First-principles data

Crystal  System  Functional  Remark  Result
hydrogen at the Σ13 (431) symmetric tilt boundary about the [-111] axis in fcc copper  interstitial, 1.02 solute atoms per nm²  PBEsol + Landauer transport  the same calculation in r2SCAN missed its lab check on pure metals' clean boundaries; may not be converged  specific resistance added to the clean boundary's 0.022 fΩ m²; specific resistance 0.163 fΩ m²; mean electron reflection probability 15.8 %; Landauer conductance per area 0.9743 ×10¹⁵ S/m²
Cu solute at the Σ19(116)[1-10] symmetric tilt GB in bcc Mo  substituting for Mo, 1.63 solute atoms per nm²  LAK + Landauer transport  the same calculation in r2SCAN missed its lab check on pure metals' clean boundaries; may not be converged  specific resistance added to the clean boundary's -0.064 fΩ m²; specific resistance 0.833 fΩ m²; mean electron reflection probability 49.8 %; Landauer conductance per area 0.5977 ×10¹⁵ S/m²
F at the asymmetric 104° grain boundary (2 -3 5)/(-1 0 -1) in MnP-type NiSi  lowest arrangement found, 3.16 solute atoms per nm²  LAK + Landauer transport  the same calculation in r2SCAN missed its lab check on pure metals' clean boundaries; the solute changed the boundary's structure; may depend on the cell's size; may not be converged  specific resistance added to the clean boundary's 0.21 fΩ m²; specific resistance 2.22 fΩ m²; mean electron reflection probability (incident from the (2 -3 5) grain) 55.4 %; mean electron reflection probability (incident from the (-1 0 -1) grain) 58.5 %; Landauer conductance per area 0.2561 ×10¹⁵ S/m²
Sc at the symmetric (11-21)[1-100] tilt GB in Ru (hcp)  substituting for Ru, 1.19 solute atoms per nm²  PBEsol + Landauer transport  the same calculation in r2SCAN missed its lab check on pure metals' clean boundaries; may not be converged  specific resistance added to the clean boundary's 0.103 fΩ m²; specific resistance 0.500 fΩ m²; mean electron reflection probability 43.8 %; Landauer conductance per area 0.8762 ×10¹⁵ S/m²
Σ5 (310)[001] symmetric tilt GB in CsCl-type NiAl with Ta on Ni sites  1.29 solute atoms per nm²  LAK + Landauer transport  the same calculation in r2SCAN missed its lab check on pure metals' clean boundaries; may not be converged  specific resistance added to the clean boundary's 0.415 fΩ m²; specific resistance 1.01 fΩ m²; mean electron reflection probability 50.2 %; Landauer conductance per area 0.4968 ×10¹⁵ S/m²
B at the Σ9 (114)[1-10] symmetric tilt grain boundary in bcc W  interstitial, 1.17 solute atoms per nm²  LAK + Landauer transport  the same calculation in r2SCAN missed its lab check on pure metals' clean boundaries; may not be converged  specific resistance added to the clean boundary's -0.050 fΩ m²; specific resistance 1.49 fΩ m²; mean electron reflection probability 53.4 %; Landauer conductance per area 0.3573 ×10¹⁵ S/m²
Co substituting for Ru at the Σ3 (112)[1-10] symmetric tilt grain boundary in CsCl-type RuAl  2.29 solute atoms per nm²  r2SCAN + Landauer transport  this method missed its lab check on pure metals' clean boundaries; what a magnetic solute adds depends strongly on the functional; the functionals differ on the solute's moment; may not be converged  specific resistance added to the clean boundary's 0.262 fΩ m²; specific resistance 0.918 fΩ m²; mean electron reflection probability 55.6 %; Landauer conductance per area 0.6064 ×10¹⁵ S/m²
O at the Σ3(111)[1-10] symmetric tilt CTB of fcc Rh  interstitial, 3.2 solute atoms per nm²  r2SCAN + Landauer transport  this method missed its lab check on pure metals' clean boundaries; the solute hardly binds there; the solute's site lies off the boundary plane; may not be converged  specific resistance added to the clean boundary's 0.213 fΩ m²; specific resistance 0.287 fΩ m²; mean electron reflection probability 38.8 %; Landauer conductance per area 1.354 ×10¹⁵ S/m²
Ni substituting for Si at the Σ11 (113)[1-10] symmetric tilt grain boundary in fluorite CoSi2  1.07 solute atoms per nm²  r2SCAN + Landauer transport  this method missed its lab check on pure metals' clean boundaries; may not be converged  specific resistance added to the clean boundary's -0.33 fΩ m²; specific resistance 1.66 fΩ m²; mean electron reflection probability 57.0 %; Landauer conductance per area 0.3444 ×10¹⁵ S/m²
substitutional Ni (on Si) at the (011) twin interface in Strukturbericht C54 TiSi2  3.53 solute atoms per nm², with a the shortest axis and c the longest  PBEsol + Landauer transport  the same calculation in r2SCAN missed its lab check on pure metals' clean boundaries; may not be converged  specific resistance added to the clean boundary's 1.13 fΩ m²; specific resistance 1.91 fΩ m²; mean electron reflection probability 53.9 %; Landauer conductance per area 0.2815 ×10¹⁵ S/m²
C at the Σ5 (310)[001] symmetric tilt grain boundary in fcc Ir  interstitial, 1.07 solute atoms per nm²  PBEsol + Landauer transport  the same calculation in r2SCAN missed its lab check on pure metals' clean boundaries; may not be converged  specific resistance added to the clean boundary's -0.014 fΩ m²; specific resistance 0.770 fΩ m²; mean electron reflection probability 61.3 %; Landauer conductance per area 0.7959 ×10¹⁵ S/m²